DFT results

HSE06 hybrid DFT predicts that C on O's site in HfZrO4 (space group Pc) (on the O site with 1 Hf + 2 Zr neighbours at a mean 2.11 Å, net spin 0 μB at charge 0 and 1 μB at charge -1, in a metastable form at charge -1) (remark: one charge is never the lowest (negative U); a lower electronic state was found; the host also self-traps holes; such energies were too low in their lab check) has a vertical emission energy for radiative hole capture at charge state -1 of 1.68 eV.